## Zn diffusion along the Σ7(321)[-111] STGB in fcc Rh
RPBE results
remark: the same calculation in r2SCAN missed its lab check
energy of substitutional Zn relative to the lowest-energy Zn configuration there: 0.00 eV
energy of the Zn_Rh–V_Rh pair relative to the most stable Zn state there: 0.73 eV
ΔE_int for Zn (interstitial or interstitialcy, relative to the most stable Zn state there): 1.04 eV

## Si-Si scission by HF(aq) (Si model cluster: SiF3-SiH2F), 3 further explicit waters, etchant at 1 mol/L, associative path
PBE0-D3(BJ)/SMD//B3LYP-D4 results
remark: this method missed its lab check
relative Gibbs energy of the pre-reactive complex (25 °C, separated reactants as zero): 14.6 kJ mol⁻¹
Gibbs energy of the first transition state relative to the separated reactants (Si-F forms, Si-O forms and H transfer, 25 °C): 40.5 kJ/mol
Gibbs energy of the addition intermediate at 25 °C measured from the isolated reactants: 28.9 kJ mol⁻¹
TS2 free energy referenced to the infinitely separated reactants (Si–Si bond rupture and H transfer, 25 °C): 99.1 kJ mol⁻¹
ΔG of the product complex vs. separated reactants (25 °C): -97.2 kJ mol⁻¹

## bare copper (110) substrate, band of the antisymmetric Si-C stretch of CH3 bonded to Si (mixed with the rock of CH3 bonded to Si; one mode per cell) at the reacting site after the step SiMe3(NMe2) → SiMe3* + NMe2*, 1.1 nm² cell
r2SCAN+rVV10 results
remark: such values missed their lab check in r2SCAN+rVV10; the product may have lower forms
harmonic normal-mode frequency: 670 1/cm

## amorphous SnO2, reaction Sn-O + NH3 → Sn-NH2 + H-O of one molecule with one Sn-O bond, at one 2.04 Å bond picked for a low product, with the attacked Sn bonded to 6 O, and the leaving O to 2 Sn at an angle of 141° to the bond
r2SCAN+rVV10 results
remark: not checked against measurements; a learned potential made the glass; other bonds change too; the search is unsure in glasses with a metal
energy of the molecular precursor state relative to the gas-phase molecule plus the empty glass: 0.20 eV

## the reaction SiH3N(CH3)2* → N(CH3)2* + SiH3* on Si-terminated Mo3Si(110) precovered with 7.4 Br per nm², 1.35 nm² cell
RPBE//rev-vdW-DF2 results
remark: the reactant is unbound in this method, so this means little
intrinsic activation energy of the surface step, from the adsorbed reactant: 4.75 eV

## 4H-silicon carbide, Si–Ti complex (Si_C–Ti_Si), in its lowest form at each charge
DD-r2SCAN results
remark: not checked against measurements
relaxation volume in charge state -1 with the Fermi level at the valence band maximum: 20.3 Å³
charge-state -1 relaxation volume, Fermi level pinned to the conduction band edge: 19.8 Å³
dΔE_f/dε for (001) in-plane biaxial strain (positive in tension), q = -1, ε_F = 0 at the VBM: -639 meV/%
strain derivative of the defect formation energy for uniaxial stress along [100] (tensile strain positive), charge state -1, E_F at the VBM, minimum over defect orientations: -258 meV/%
maximum strain derivative of the defect formation energy over orientations, uniaxial tension along [100], charge state -1, Fermi level at the VBM: -249 meV/%

## SiH3Cl* dissociation to SiH3* + Cl* over Si-precovered, Si-terminated tetragonal WSi2(112) (14.5 adatoms/nm²), 1.24 nm² cell
rev-vdW-DF2 results
remark: this method missed its lab check on clean surfaces' barriers; the surface itself rearranges; the search may have missed a lower arrangement of the layer
E_a,rev (from separately adsorbed products): 1.85 eV

## an O vacancy in amorphous In-Ga-Sn oxide (In:Ga:Sn = 4:1:1), Fermi level at the conduction band minimum, against ½O2
DFT (r2SCAN) results
remark: a learned potential made the glass; not checked against measurements
root-mean-square deviation of the formation energy from its site average, charge +2: 0.77 eV